Computed values

crystal & symmetry & case & theory & remark & result \\
\hline
α-quartz SiO$_2$ & P3$_2$21 & gallium atom occupying a silicon lattice site adjacent to a nitrogen atom occupying an oxygen lattice site ($\mathrm{Ga_{Si}}$–$\mathrm{N_{O}}$), charge 0, spin 1, about C1 symmetry, nucleus: O with 2 Si at 1.59 to 1.62 Å, 2.63 Å from the atom with the most spin & PBEsol on HSE06 geometries & - & a$_{iso}$(¹⁷O) -7.31 MHz; oxygen-17 anisotropic hyperfine constant b, defined by A∥ = a + 2b -3.32 MHz; e²qQ/h for ¹⁷O -4.71 MHz; ∫(ρ↑ − ρ↓) dV over the atom's Voronoi cell 0.046 electrons \\
monoclinic HfO2 & P21/c & Ti on Hf's site next to interstitial H, charge 0, spin 1/2, about C1 symmetry, nucleus: O with 1 Ti at 2.09 Å and 3 Hf at 2.12 to 2.22 Å, 2.09 Å from the atom with the most spin & r2SCAN on HSE06 geometries & in a test radical the isotropic part was over 25% off the all-electron value & a$_{iso}$(¹⁷O) -1.07 MHz; oxygen-17 anisotropic hyperfine constant b, defined by A∥ = a + 2b -3.78 MHz \\
theta-Al$_2$O$_3$ & - & vacant aluminum site ($\mathrm{Vac_{Al}}$), charge +1, spin 1, on the Al site with 4 O at a mean 1.77 Å, about C1 symmetry, nucleus: O with 4 Al at 1.80 to 2.04 Å, 2.63 Å from the atom with the most spin & HSE06 & the state is in doubt & a$_{iso}$(¹⁷O) -3.42 MHz; oxygen-17 anisotropic hyperfine constant b, defined by A∥ = a + 2b -2.81 MHz; e²qQ/h for ¹⁷O -0.96 MHz; quadrupole asymmetry parameter 0.59; ∫(ρ↑ − ρ↓) dV over the atom's Voronoi cell 0.029 electrons; l = 0 projected spin population in the atom's PAW sphere 0.001 electrons \\
InGaZnO$_4$ & P2/m & hafnium atom occupying an indium lattice site adjacent to a vacant zinc site ($\mathrm{Hf_{In}}$–$\mathrm{Vac_{Zn}}$), Ga and Zn ordered in rows, charge 0, spin 1/2, on the In site with 6 O at a mean 2.19 Å, about C1 symmetry, nucleus: O with 1 Ga at 1.89 Å and 1 Zn at 1.99 Å, with the most spin & HSE06 & this charge is never the stable one & a$_{iso}$(¹⁷O) -47.2 MHz; oxygen-17 anisotropic hyperfine constant b, defined by A∥ = a + 2b -128 MHz; e²qQ/h for ¹⁷O -13.9 MHz; quadrupole asymmetry parameter 0.41; ∫(ρ↑ − ρ↓) dV over the atom's Voronoi cell 0.858 electrons; l = 0 projected spin population in the atom's PAW sphere 0.012 electrons \\
rutile (TiO$_2$) & - & vacant oxygen site ($\mathrm{Vac_{O}}$), charge 0, spin 1, about C1 symmetry, nucleus: O with 3 Ti at 1.88 to 1.98 Å, 5.8 Å from the atom with the most spin & PBEsol on HSE06 geometries & - & a$_{iso}$(¹⁷O) 2.28 MHz; oxygen-17 anisotropic hyperfine constant b, defined by A∥ = a + 2b -1.15 MHz; ∫(ρ↑ − ρ↓) dV over the atom's Voronoi cell 0.015 electrons \\
β-Ga$_2$O$_3$ & C2/m & zinc atom occupying a gallium lattice site ($\mathrm{Zn_{Ga}}$), charge +1, spin 1, on the Ga site with 4 O at a mean 1.84 Å, about Cs symmetry, nucleus: O with 2 Ga at 1.91 to 2.04 Å and 1 Zn at 2.01 Å, with the most spin, mean of 2 alike & PBEsol on HSE06 geometries & - & a$_{iso}$(¹⁷O) -18.8 MHz; oxygen-17 anisotropic hyperfine constant b, defined by A∥ = a + 2b -40.9 MHz; e²qQ/h for ¹⁷O -5.15 MHz; ∫(ρ↑ − ρ↓) dV over the atom's Voronoi cell 0.530 electrons \\
HfZrO$_4$ & Pc & iron atom occupying a hafnium lattice site ($\mathrm{Fe_{Hf}}$), polar orthorhombic phase, Hf and Zr in alternate (001) planes, charge 0, spin 3, about C1 symmetry, nucleus: O with 1 Fe at 2.08 Å, 2 Zr at 2.11 to 2.24 Å and 1 Hf at 2.23 Å, 2.08 Å from the atom with the most spin & DD-PBE0 on HSE06 geometries & a lower, rearranged state exists & a$_{iso}$(¹⁷O) -8.23 MHz; oxygen-17 anisotropic hyperfine constant b, defined by A∥ = a + 2b -2.52 MHz; e²qQ/h for ¹⁷O -1.39 MHz; ∫(ρ↑ − ρ↓) dV over the atom's Voronoi cell 0.106 electrons \\
hafnon (HfSiO$_4$) & - & nitrogen atom occupying an oxygen lattice site ($\mathrm{N_{O}}$), charge +3, spin 1, about C1 symmetry, nucleus: O with 1 Si at 1.63 Å and 2 Hf at 2.10 to 2.26 Å, 2.88 Å from the atom with the most spin & DD-PBE0 on HSE06 geometries & this charge is never the stable one; a lower, rearranged state exists & a$_{iso}$(¹⁷O) -1.76 MHz; oxygen-17 anisotropic hyperfine constant b, defined by A∥ = a + 2b -1.08 MHz; e²qQ/h for ¹⁷O -2.86 MHz; ∫(ρ↑ − ρ↓) dV over the atom's Voronoi cell 0.009 electrons \\